Computed values

ordered Sn$_{0.125}$Ge$_{0.125}$Si$_{0.75}$ (space group P3m1) by HSE06 => calculated largest gap near E$_F$ 0.482 eV, calculated energy gap between occupied and unoccupied states 0.482 eV
intermetallic PdNiSn$_4$(010) surface (space group P2$_1$/c), film thickness 13.9 Å by HSE03 => WF 4.18 eV